1T-niobium(IV) telluride was studied in HSE06+D3(BJ), where its DOS near E_F (about ±0.4 eV) equals 0.479 states/eV per atom and its maximum zone-centre phonon frequency ω_max of the modelled cell equals 282.5 1/cm.

Within HSE06, TiO3 [R-3c] (lattice parameters set to IrO3 values) is found to have a DOS near E_F (about ±0.4 eV) of 0.170 states/eV per atom, a spin polarization near the Fermi level of -100 % and a max. atomic spin moment m_s of 0.690 μB.

NiSrSi3 [Fmm2] was studied in PBEsol, where its DOS near E_F (about ±0.4 eV) equals 0.304 states/eV per atom.

Within r²SCAN+rVV10, VMoTaO6 [P42nm] (remark: not the ground state) is found to have a DOS near E_F (about ±0.4 eV) of 0.326 states/eV per atom, a spin polarization near the Fermi level of 99.96 % and a max. atomic spin moment m_s of 1.611 μB.

Within HSE06, Nb2W4C3Si3 [P3m1] is found to have a DOS near E_F (about ±0.4 eV) of 0.320 states/eV per atom.

ScYGe2 [Pm] was studied in r2SCAN, where its DOS near E_F (about ±0.4 eV) equals 0.485 states/eV per atom, its maximum zone-centre phonon frequency ω_max of the modelled cell equals 235.5 1/cm and its excess enthalpy over a mechanical mixture of Cmcm ScGe and Cmcm YGe equals 30.72 meV atom⁻¹.

Within LDA, ReNb2ZrS8 [P3m1] is found to have a DOS near E_F (about ±0.4 eV) of 0.617 states/eV per atom and a max. atomic spin moment m_s of 0.001 μB.

Os2LaSi2 [I4/mmm] (lattice parameters set to TbOs2Si2 values) was studied in PBEsol, where its DOS near E_F (about ±0.4 eV) equals 0.520 states/eV per atom and its maximum zone-centre phonon frequency ω_max of the modelled cell equals 435.9 1/cm.

Within LDA, AlMoNb2C2 [P63mc] is found to have a DOS near E_F (about ±0.4 eV) of 0.392 states/eV per atom.

Within SOGGA, SnInSb [F-43m] (remark: doubtful) is found to have a DOS near E_F (about ±0.4 eV) of 0.505 states/eV per atom.

BaSr7Au4 [P3m1] was studied in PBEsol, where its DOS near E_F (about ±0.4 eV) equals 0.756 states/eV per atom, its G_Hill equals 5.93 GPa, its modulus of elasticity (Hill average) equals 15.88 GPa, its maximum zone-centre phonon frequency ω_max of the modelled cell equals 112.9 1/cm, its excess enthalpy over a mechanical mixture of P-3m1 Ba2Au and P-3m1 Sr2Au equals 0.936 meV atom⁻¹ and its Poisson's ratio (Voigt–Reuss–Hill average) equals 0.339.

Pb3Lu6O2 [I4/mmm] was studied in LDA, where its DOS near E_F (about ±0.4 eV) equals 0.464 states/eV per atom, its G_Hill equals 44.68 GPa, its modulus of elasticity (Hill average) equals 114.9 GPa, its stiffness matrix element C11 equals 156.4 GPa, its stiffness matrix element C12 equals 70.35 GPa and its stiffness matrix element C13 equals 46.69 GPa.

Within r²SCAN+D3(BJ)-ATM, Cu10RhPt [C2/m] is found to have a DOS near E_F (about ±0.4 eV) of 0.403 states/eV per atom.

Within r2SCAN, MgSc2 [Cmcm] is found to have a DOS near E_F (about ±0.4 eV) of 1.197 states/eV per atom.

TaWV2S8 [P3m1] was studied in r²SCAN+rVV10, where its DOS near E_F (about ±0.4 eV) equals 0.263 states/eV per atom, its spin polarization near the Fermi level equals -35.24 % and its max. atomic spin moment m_s equals 1.029 μB.

Al6TeSe5 [C2/m] was studied in PBEsol, where its DOS near E_F (about ±0.4 eV) equals 0.399 states/eV per atom, its maximum zone-centre phonon frequency ω_max of the modelled cell equals 302.7 1/cm and its excess enthalpy over a mechanical mixture of Fm-3m AlTe and Fm-3m AlSe equals 9.675 meV atom⁻¹.

1T-tungsten(IV) sulfide was studied in rVV10, where its DOS near E_F (about ±0.4 eV) equals 0.455 states/eV per atom and its maximum zone-centre phonon frequency ω_max of the modelled cell equals 366.4 1/cm.

B2 RuV was studied in LDA (VWN), where its DOS near E_F (about ±0.4 eV) equals 1.669 states/eV per atom.

Al3Ni2Nb [P4/mmm] was studied in PBEsol, where its DOS near E_F (about ±0.4 eV) equals 0.432 states/eV per atom.

cubic perovskite SrFeO3 [Pm-3m] was studied in HSE06, where its DOS near E_F (about ±0.4 eV) equals 0.078 states/eV per atom, its spin polarization near the Fermi level equals 98.75 % and its max. atomic spin moment m_s equals 3.638 μB. In the lab, it shows an ordered moment of 2.7 μB (cubic perovskite, for Fe, spiral order, near-stoichiometric oxygen).

W3Te4 [P63/m] (uniaxial [1-100] strain of +3%) was studied in MS2, where its DOS near E_F (about ±0.4 eV) equals 0.552 states/eV per atom, its E_strained − E_unstrained equals 5.698 meV atom⁻¹ and its uniaxial stress (tension positive) equals 2.511 GPa.

SnGe6C [Pm] was studied in PBEsol, where its DOS near E_F (about ±0.4 eV) equals 0.169 states/eV per atom and its maximum zone-centre phonon frequency ω_max of the modelled cell equals 611.3 1/cm.

Within PBEsol, HfZr3V4Ge4 [I4mm] is found to have a DOS near E_F (about ±0.4 eV) of 0.490 states/eV per atom, a G_Hill of 80.08 GPa, a modulus of elasticity (Hill average) of 206.5 GPa, a maximum zone-centre phonon frequency ω_max of the modelled cell of 316.4 1/cm, an excess enthalpy over a mechanical mixture of P4/nmm HfVGe and P4/nmm ZrVGe of 0.325 meV atom⁻¹ and a Poisson's ratio (Voigt–Reuss–Hill average) of 0.289.

Within r2SCAN, Fe9ZnCd2 [Cmmm] is found to have a DOS near E_F (about ±0.4 eV) of 0.914 states/eV per atom, a spin polarization near the Fermi level of -72.08 % and a max. atomic spin moment m_s of 2.761 μB.